Simulation summary

compound; functional; distance to the nearest Au atom (at the easiest hop's saddle) [Å]; height above the clean surface's outermost atom (at the easiest hop's saddle) [Å]; Bader charge (at the easiest hop's saddle) [e]; magnitude of its Hirshfeld spin moment (at the easiest hop's saddle) [μB]
a single Ru adatom on Au(111) under 3% of biaxial tension; r2SCAN+rVV10; 2.55; 1.66; 0.45; 2.78